Simulation summary

Crystal, System, Functional, Remark, Result
"Ru growth on Ru(0001) by thermal ALD, half-cycle A: Ru(CH₂CHCHCH₂)(CO)₃, half-cycle B: (CH₃)₃CNH₂", "doses: 10 Pa for 2 s then 100 Pa for 10 s, with 5 s purges", a mean-field microkinetic model on rev-vdW-DF2 (worse than guessing on published processes), "this model missed its lab check; the precursor already loosens a ligand as it lands; the model has no sink for the precursor's carbon, so any that stays limits growth; no growth of Ru, with solid C favoured; that may be false, as this functional puts deposition too far uphill", net areal density of Ru atoms added per cycle at 100 °C 0.00 atoms/nm²; net areal density of Ru atoms added per cycle at 200 °C 0.00 atoms/nm²; net areal density of Ru atoms added per cycle at 300 °C 0.00 atoms/nm²; net areal density of Ru atoms added per cycle at 400 °C 0.00 atoms/nm²
"thermal ALD of RuSi on Ru/Si-terminated CsCl-type RuSi(110) from Ru(acac)2(CO)2, then SiH3Cl", "doses: 10 Pa for 2 s then 100 Pa for 10 s, with 5 s purges, acac: acetylacetonate", a mean-field microkinetic model on RPBE//rev-vdW-DF2 (worse than guessing on published processes), "this model missed its lab check; the model has no sink for the precursor's carbon, so any that stays limits growth; saturation is unsure, as dense layers rebuild the surface; no growth of RuSi; that may be false, as this functional puts deposition too far uphill", net areal density of Ru atoms added per cycle at 100 °C 0.00 atoms/nm²; net areal density of Si atoms added per cycle at 100 °C 0.00 atoms/nm²; net areal density of Ru atoms added per cycle at 200 °C 0.00 atoms/nm²; net areal density of Si atoms added per cycle at 200 °C 0.00 atoms/nm²; net areal density of Ru atoms added per cycle at 300 °C 0.00 atoms/nm²; net areal density of Si atoms added per cycle at 300 °C 0.00 atoms/nm²